Crystal	Space group	Method	Result
B12CNaP	Ima2	r²SCAN shifted to the HSE06 gap	refractive index at long wavelengths 2.59; electronic permittivity 6.73; refractive index at 589 nm 2.68; birefringence at long wavelengths 0.012; birefringence at 589 nm 0.014; Abbe number 26
AsBa4	Fdd2	r²SCAN+rVV10	field gradient Vzz (As) -2.08 ×10²¹ V/m²; field gradient's asymmetry (As) 0.04; quadrupole coupling size (As) 15.7 MHz; highest NQR line (As) 7.84 MHz